Computed values

With optB88-vdW//rev-vdW-DF2, we obtain for the reaction Ru(CH2CHCHCH2)(PhEt)* → Ru(CH2CHCCH2)(PhEt)* + H* on Ru(10-15) precovered with 11.8 H per nm² (1.69 nm² cell, PhEt: ethylbenzene) (remark: the same calculation in rev-vdW-DF2 missed its lab check on clean surfaces' barriers) a transition-state energy referenced to the vapour-phase reactant of -1.95 eV.